NiAl (Pm-3m) (in tension along [110], other stresses relaxed) was studied in RPBE (remark: the same calculation in r2SCAN missed its lab check; in r2SCAN an instability sets in before the peak), where its theoretical tensile strength, taken at the first true-stress peak equals 21.8 GPa.